Simulation summary

Hf3Cu2Ga4 in No. 8 | r2SCAN meta-GGA | bulk modulus 137 GPa
Rb3In2Sb3 in No. 63 | r²SCAN+rVV10 | bulk modulus 20 GPa